With r2SCAN meta-GGA, we obtain for Pt6GeSi2 [Fmmm] a distance from silicon to the furthest atom in its first coordination sphere of 2.486 Å.